First-principles data

Q: What does DFT (PBEsol) give for the band of the O-H stretch of weakly hydrogen-bonded OH bonded to Si (the higher in wavenumber of 2 such; 2 modes per cell) at the reacting site before the step O-HfCl3* + glycol → O-HfCl2(OCH2CH2OH)* + HCl (earlier: HfCl4 binds at O-H and loses Cl as HCl) on hydroxylated α-cristobalite SiO2(101) (single silanols, 4.9 OH/nm²) (1.6 nm² cell) (remark: such values missed their lab check in r2SCAN+rVV10)?
A: The intensity-weighted mean harmonic frequency is 3599 cm-1.

Task: estimate the HSE06 hybrid DFT result for a N–F defect pair (N_O–F_O) in MgO (charge +1, spin 1/2, about C2 symmetry, nucleus: N with 6 Mg at 2.10 to 2.17 Å, part of the defect and with the most spin).
Answer: smallest-magnitude principal value of the ¹⁴N hyperfine tensor -24.3 MHz, nitrogen-14 hyperfine interaction tensor eigenvalue with the middle absolute value -24.5 MHz, largest-magnitude principal component of the nitrogen-14 hyperfine interaction 82.4 MHz and core spin-polarisation contribution to the ¹⁴N Fermi contact term -35.0 MHz

Q: What does r2SCAN+rVV10 give for a surface O atom (bonded to 2 Zr, and to Si of the adsorbate; 0.1 Å above the adsorbate-free surface's top heavy atom) beside intact adsorbed Si2Cl6 on bare (-111) surface of monoclinic ZrO2 (coverage 0.75 per nm²) (remark: at best metastable, as a reacted form is lower)?
A: The distance from O to its nearest bonded Zr neighbour is 2.16 Å, the longest O–Zr bond length is 2.25 Å and the O–Si(ads) bond length is 1.68 Å.

Task: estimate the r2SCAN+rVV10 result for the etch step *PH + HF(g) → F (on 1 In) + *PH-H (HF splitting its H-F bond; once the site has reacted with 1 HF) on pristine InP(110) (1.47 nm² cell) (remark: charges from the smooth valence density).
Answer: combined Bader charge of the atoms originally in the gas phase, with the products still adsorbed -1.05 e

Task: estimate the HSE06 hybrid DFT result for a P–Mo defect pair (P_Se–Mo_W) in 2H-WSe2 (2H polytype, at the measured lattice, charge 0, Cs symmetry).
Answer: mean separation of the defect's phosphorus atom from 2 neighbouring tungsten atoms 2.388 Å

Task: estimate the r2SCAN ΔSCF on HSE06 geometries result for an N atom (bonded to 1 H at 1.03 Å and 3 Si at 1.79 to 1.90 Å; bonded to the added H; 0.5 Å into the amorphous Si4O5N2 from the interface) at a regular Si-Si bond with added 2 H (charge +2; 0.6 Å into the Si from the interface) in a stack of Si(001)–Si4O5N2 interface (remark: atoms' shifts narrowly missed their lab check; one small model of the interface).
Answer: defect-induced shift in the N 1s binding energy of the same atom 2.88 eV

Q: What does r2SCAN+rVV10 give for the etch step *Ga + *NH + HF(g) + HF(g) → *Ga-F + *NH-H + HF(g) (HF splitting its H-F bond over Ga and NH, with a second HF as the proton's relay) on (OH + H)/GaN(10-10) (1 OH per top Ga site, 1 H per top N site) (0.99 nm² cell)?
A: The product Ga-F bond length (new bond) is 1.87 Å and the product N-H bond length (new bond) is 1.03 Å.

Q: What does r2SCAN+rVV10 give for the removal of one surface atom as SiF3(g) on clean adatom/rest-atom reconstructed Si(111)-(2×2) after uptake of 5.9 HF/nm² (1.53 nm² cell) (remark: not checked against measurements; a rebuilt layer, which a real surface needn't reach; an upper bound)?
A: The energy cost of removal at the easiest site found, with any ligands abstracted from the surface is 3.24 eV.

Q: What does TASK give for a C vacancy with added 4 H near the interface of SiO2 on the polar faces of 4H-SiC (3.8 Å into the 4H-SiC from interface 1, the Si face, (0001), of 4H-SiC against SiO2) (remark: one site in one model; the same calculation in HSE06 missed its lab check)?
A: The position of the +2/0 charge transition level relative to the valence-band maximum of 4H-SiC is 0.23 eV.

Task: estimate the rev-vdW-DF2 result for the elementary step CH2CH2N(CH2)CH2* + * → CH2CHN(CH2)CH2* + H* on Ni2Al3(10-11) with Al termination (remark: not checked against measurements).
Answer: ΔE of reaction with adsorbates at infinite separation 0.09 eV

Task: estimate the LAK on r2SCAN geometries result for an O atom (bonded to 3 Ga at 1.88 to 1.97 Å) in a-InGaO (In:Ga = 1:5) (defect-free, quenched sample 4) (remark: such values missed their lab check; a learned potential made the glass).
Answer: ¹⁷O quadrupole coupling constant (C_Q) 4.55 MHz

Q: What does PBEsol on HSE06 geometries give for an Y–F defect pair (Y_Hf–F_O) in zircon-type HfSiO4 (charge -1, spin 1/2, about Cs symmetry, nucleus: O with 1 Si at 1.64 Å and 2 Hf at 2.08 to 2.28 Å, 1.64 Å from the atom with the most spin, mean of 2 alike) (remark: this charge is never the stable one)?
A: The Fermi contact hyperfine coupling a_iso of ¹⁷O is -55.1 MHz, the anisotropic ¹⁷O hyperfine coupling constant b (A∥ = a + 2b) is -7.70 MHz, the nuclear quadrupole coupling constant of ¹⁷O is 2.82 MHz and the ∫(ρ↑ − ρ↓) dV over the atom's Voronoi cell is 0.059 electrons.